First-principles data

| compound | system | method | remark | result |
|---|---|---|---|---|
| acid hydrolysis of the Si–O bond in the SiO$_{2}$ cluster model Si(OSiH$_{3}$)F$_{2}$-OSiH$_{3}$ by aqueous H$_{3}$O⁺ | extra explicit waters: 4, etchant: 1 M, mechanism: associative | r2SCAN-D4/SMD//B3LYP-D4 | this method missed its lab check; probably too high, as the hydronium must stay beside the bond | Gibbs energy of the reactant complex relative to the separated reactants (25 °C) 28.3 kJ/mol; Gibbs energy of the first transition state relative to the separated reactants (Si-O forms, 25 °C) 61.1 kJ/mol; Gibbs energy of the first intermediate relative to the separated reactants (adduct, 25 °C) 49.5 kJ/mol; Gibbs energy of the second transition state relative to the separated reactants (2 H transfers, 25 °C) 54.2 kJ/mol; Gibbs energy of the second intermediate relative to the separated reactants (adduct, 25 °C) 54.6 kJ/mol; Gibbs energy of the third transition state relative to the separated reactants (Si-O breaks, 25 °C) 62.3 kJ/mol |
| hydrolysis of the Si–Si bond in the SiGe cluster model SiF$_{3}$-Si(SiH$_{3}$)(GeH$_{3}$)$_{2}$ in aqueous solution | +3 explicit H2O, pure H2O, associative | PBE0-D3(BJ)/SMD//B3LYP-D4 | this method missed its lab check | Gibbs energy of the reactant complex relative to the separated reactants (25 °C) 28.7 kJ/mol; Gibbs energy of the first transition state relative to the separated reactants (Si-O forms and H transfer, 25 °C) 60.0 kJ/mol; Gibbs energy of the intermediate relative to the separated reactants (adduct, 25 °C) 8.2 kJ/mol; Gibbs energy of the second transition state relative to the separated reactants (Si-Si breaks and 2 H transfers, 25 °C) 71.3 kJ/mol; Gibbs energy of the product complex relative to the separated reactants (25 °C) -63.4 kJ/mol |
| the aqueous cleavage of the Si-Br bond of Si(SiH3)3-Br (a cluster model of silicon after a halogen's etch) by OH⁻ | 4 further explicit waters, etchant at 1 mol/L, direct path with no adduct | r2SCAN-D4/SMD//B3LYP-D4 | this method missed its lab check | Gibbs energy of the reactant complex relative to the separated reactants (25 °C) 31.2 kJ/mol; Gibbs energy of the product complex relative to the separated reactants (25 °C) -85.3 kJ/mol |
| the aqueous oxidation of the Si-Si bond of SiF-Si at a corner of a ten-atom cage cut from silicon and capped with H, as on a (111) face (a cluster model of silicon) by peracetic acid with HF | 3 further explicit waters, etchant at 1 mol/L, its parts already together, multistep oxidation | ωB97M-V/C-PCM//B3LYP-D4 | this method missed its lab check | Gibbs energy of the reactant complex relative to the separated reactants (25 °C) 34.2 kJ/mol; Gibbs energy of the first transition state relative to the separated reactants (Si-O forms and 3 H transfers, 25 °C) 81.8 kJ/mol; Gibbs energy of the intermediate relative to the separated reactants (adduct, 25 °C) 74.8 kJ/mol; Gibbs energy of the second transition state relative to the separated reactants (Si-O forms, Si-Si breaks, O-O breaks and 2 H transfers, 25 °C) 93.8 kJ/mol; Gibbs energy of the product complex relative to the separated reactants (25 °C) -476.1 kJ/mol |
| Ge–O rupture in Ge(GeH$_{3}$)$_{2}$(OH)–OGeH$_{3}$ by HF$_{2}$⁻ in aqueous medium (cluster model, native GeOx) | extra explicit waters: 3, etchant: 1 M, mechanism: associative | r2SCAN-D4/SMD//B3LYP-D4 | this method missed its lab check | Gibbs energy of the reactant complex relative to the separated reactants (25 °C) 12.4 kJ/mol; Gibbs energy of the first transition state relative to the separated reactants (Ge-F forms and H transfer, 25 °C) 41.1 kJ/mol; Gibbs energy of the intermediate relative to the separated reactants (adduct, 25 °C) 30.7 kJ/mol; Gibbs energy of the product complex relative to the separated reactants (25 °C) 22.0 kJ/mol |
| HF$_{2}$⁻-induced rupture of the Ge–Ge bond in the model germanium cluster GeH(OH)$_{2}$-GeH$_{3}$ in water with NH$_{4}$⁺ present | microsolvated by 3 additional H2O, c(preassociated etchant) = 1 mol/L, associative path | LC-ωPBE-D3(BJ)/SMD//B3LYP-D4 | this method missed its lab check | Gibbs energy of the reactant complex relative to the separated reactants (25 °C) 22.0 kJ/mol; Gibbs energy of the first transition state relative to the separated reactants (Ge-F forms, 25 °C) 46.1 kJ/mol; Gibbs energy of the first intermediate relative to the separated reactants (adduct, 25 °C) 43.1 kJ/mol; Gibbs energy of the second transition state relative to the separated reactants (Ge-Ge breaks, 25 °C) 152.2 kJ/mol; Gibbs energy of the second intermediate relative to the separated reactants (with the bond broken and a new group on the center, 25 °C) 141.4 kJ/mol; Gibbs energy of the third transition state relative to the separated reactants (H transfer, 25 °C) 135.9 kJ/mol |
| aqueous cleavage of the Si-N bond of Si(SiH3)3-NHSiH3 (a cluster model of silicon-rich nitride) by acid hydrolysis with H3O⁺ | extra explicit waters: 3, etchant: 1 M, mechanism: associative | PBE0-D3(BJ)/SMD//B3LYP-D4 | this method missed its lab check | Gibbs energy of the reactant complex relative to the separated reactants (25 °C) 18.9 kJ/mol; Gibbs energy of the intermediate relative to the separated reactants (adduct, 25 °C) 36.3 kJ/mol; Gibbs energy of the product complex relative to the separated reactants (25 °C) -20.3 kJ/mol |
| aqueous cleavage of the Si-O bond of Si(CH=CH2)(CH3)2-OSiH3 (a cluster model of a silylated oxide or low-k film) by HF | extra explicit waters: 3, etchant: 1 M, mechanism: associative | LC-ωPBE-D3(BJ)/SMD//B3LYP-D4 | this method missed its lab check | Gibbs energy of the reactant complex relative to the separated reactants (25 °C) 25.1 kJ/mol; Gibbs energy of the first transition state relative to the separated reactants (Si-F forms and 2 H transfers, 25 °C) 101.5 kJ/mol; Gibbs energy of the intermediate relative to the separated reactants (adduct, 25 °C) 99.4 kJ/mol; Gibbs energy of the product complex relative to the separated reactants (25 °C) 20.7 kJ/mol |
| aqueous Si-N scission with the H$_{3}$PO$_{4}$/H$_{3}$O⁺ pair as the etchant (Si(CH$_{3}$)(NH$_{2}$)$_{2}$-NHSiH$_{3}$ cluster for SiCN) | microsolvated by 3 additional H2O, c(preassociated etchant) = 1 mol/L, associative path | ωB97M-V/SMD//B3LYP-D4 | this method missed its lab check | Gibbs energy of the reactant complex relative to the separated reactants (25 °C) -36.4 kJ/mol; Gibbs energy of the first transition state relative to the separated reactants (Si-O forms, 25 °C) -22.4 kJ/mol; Gibbs energy of the first intermediate relative to the separated reactants (adduct, 25 °C) -91.3 kJ/mol; Gibbs energy of the second transition state relative to the separated reactants (H transfer, 25 °C) -48.8 kJ/mol; Gibbs energy of the second intermediate relative to the separated reactants (adduct, 25 °C) -66.0 kJ/mol; Gibbs energy of the third transition state relative to the separated reactants (Si-N breaks, 25 °C) -46.1 kJ/mol |
| the aqueous cleavage of the Si-N bond of Si(OPO(OH)2)(OH)2-NHSiH3 (a cluster model of nitride in phosphoric acid) by HO2⁻ (keeping its O-O bond) | 3 further explicit waters, etchant at 1 mol/L, associative path | r2SCAN-D4/SMD//B3LYP-D4 | this method missed its lab check | Gibbs energy of the reactant complex relative to the separated reactants (25 °C) -97.5 kJ/mol; Gibbs energy of the first transition state relative to the separated reactants (Si-O forms and 2 H transfers, 25 °C) -52.5 kJ/mol; Gibbs energy of the intermediate relative to the separated reactants (adduct, 25 °C) -83.3 kJ/mol; Gibbs energy of the second transition state relative to the separated reactants (Si-N breaks, 25 °C) -67.5 kJ/mol; Gibbs energy of the product complex relative to the separated reactants (25 °C) -113.4 kJ/mol |
| the aqueous cleavage of the Si-Sb bond of SiH2(OH)-SbH2 (a cluster model of antimony-doped silicon) by water (helped by NH3) | 3 further explicit waters, etchant at 1 mol/L, associative path | PBE0-D3(BJ)/SMD//B3LYP-D4 | this method missed its lab check | Gibbs energy of the reactant complex relative to the separated reactants (25 °C) 7.2 kJ/mol; Gibbs energy of the first transition state relative to the separated reactants (Si-O forms and H transfer, 25 °C) 44.6 kJ/mol; Gibbs energy of the first intermediate relative to the separated reactants (adduct, 25 °C) 39.8 kJ/mol; Gibbs energy of the second transition state relative to the separated reactants (Si-Sb breaks, 25 °C) 50.9 kJ/mol; Gibbs energy of the second intermediate relative to the separated reactants (with the bond broken and a new group on the center, 25 °C) -8.3 kJ/mol; Gibbs energy of the third transition state relative to the separated reactants (H transfer, 25 °C) 13.9 kJ/mol |
| aqueous oxidation of the Si-Ge bond in Si(GeH$_{3}$)$_{2}$(OH)-GeH$_{3}$, a cluster model of SiGe, by peracetic acid with HF | 3 additional explicit water molecules, 1 M preassociated etchant, stepwise oxidation | ωB97M-V/SMD//B3LYP-D4 | this method missed its lab check | Gibbs energy of the reactant complex relative to the separated reactants (25 °C) 16.6 kJ/mol; Gibbs energy of the first transition state relative to the separated reactants (Si-O forms and H transfer, 25 °C) 76.1 kJ/mol; Gibbs energy of the intermediate relative to the separated reactants (adduct, 25 °C) 73.7 kJ/mol; Gibbs energy of the second transition state relative to the separated reactants (Ge-O forms, Si-Ge breaks, O-O breaks and 2 H transfers, 25 °C) 85.2 kJ/mol; Gibbs energy of the product complex relative to the separated reactants (25 °C) -434.2 kJ/mol |